HSE06 at r2SCAN's lattice predicts that Si on C's site next to interstitial H in C [Fd-3m] (charge +1, C1 symmetry) has a H–C separation averaged over 2 neighbours of the defect's hydrogen atom (96-site supercell, single-k-point sampling) of 1.146 Å.